Calculated properties

(100)-oriented monoclinic Al2NiCo surface (P2_1, monoclinic), 4.6 Å thick by GGA-PBEsol (remark: doubtful) => electronic density of states near the Fermi level (within about 0.2 eV) 0.748 states/eV per atom